Calculated properties

[DD-r2SCANH with spin-orbit coupling] orthorhombic BaMgTe2 in Pnma: excess of the least direct gap over the band gap by DD-r2SCANH = 0.00 eV
[DD-r2SCANH with spin-orbit coupling] cubic ordered Mg0.75Zn0.25S in P-43m: excess of the least direct gap over the band gap by DD-r2SCANH = 0.00 eV